{"formula": "monoclinic HfO2", "case": "Y–Sn complex (YHf–SnHf), global-minimum configuration found for each charge state", "xc": "HSE06 hybrid DFT", "remark": "the supercell may bias an open shell's anisotropy; not checked against measurements", "hydrostatic strain-induced shift in formation energy for charge state q = 0 at ΔV/V = -1.5% [meV]": 169, "hydrostatic strain-induced shift in formation energy for charge state q = 0 at ΔV/V = +1.5% [meV]": -182, "formation enthalpy change of the defect in charge state 0 with -2% equibiaxial strain in the (001) plane [meV]": 154, "formation enthalpy change of the defect in charge state 0 with +2% equibiaxial strain in the (001) plane [meV]": -209, "change in defect formation energy at -1% strain under uniaxial stress along [100], charge state 0 [meV]": 22, "change in defect formation energy at +1% strain under uniaxial stress along [100], charge state 0 [meV]": -28}
{"formula": "4H-SiC", "sg": "P6_3mc", "case": "Be–Al complex (BeSi–AlSi), global-minimum configuration found for each charge state", "xc": "HSE06 hybrid DFT", "remark": "the spin is unsure; not checked against measurements", "formation enthalpy change ΔH_f of the defect (q = -1, E_F = E_VBM) at -1.5% hydrostatic volumetric strain [meV]": 68, "formation enthalpy change ΔH_f of the defect (q = -1, E_F = E_VBM) at +1.5% hydrostatic volumetric strain [meV]": -75, "E_form(ε_biax = -2%) − E_form(ε_biax = 0), (001) plane, q = -1, E_F = E_V [meV]": -95, "E_form(ε_biax = +2%) − E_form(ε_biax = 0), (001) plane, q = -1, E_F = E_V [meV]": -220, "change in defect formation energy at -1% strain under uniaxial stress along [100] for charge state -1, most favorable orientation, Fermi level at the VBM [meV]": -100, "change in defect formation energy at +1% strain under uniaxial stress along [100] for charge state -1, most favorable orientation, Fermi level at the VBM [meV]": -78}
{"formula": "alpha-Al2O3", "sg": "R-3c", "case": "Hf–F complex (HfAl–FO), global-minimum configuration found for each charge state", "xc": "HSE06 hybrid DFT", "remark": "the supercell may bias an open shell's anisotropy; not checked against measurements", "formation enthalpy change ΔH_f of the defect (q = -1, E_F = E_VBM) at -1.5% hydrostatic volumetric strain [meV]": 366, "formation enthalpy change ΔH_f of the defect (q = -1, E_F = E_VBM) at +1.5% hydrostatic volumetric strain [meV]": -365, "E_form(ε_biax = -2%) − E_form(ε_biax = 0), (001) plane, q = -1, E_F = E_V [meV]": 788, "E_form(ε_biax = +2%) − E_form(ε_biax = 0), (001) plane, q = -1, E_F = E_V [meV]": -1097, "change in defect formation energy at -1% strain under uniaxial stress along [100] for charge state -1, most favorable orientation, Fermi level at the VBM [meV]": 78, "change in defect formation energy at +1% strain under uniaxial stress along [100] for charge state -1, most favorable orientation, Fermi level at the VBM [meV]": -219}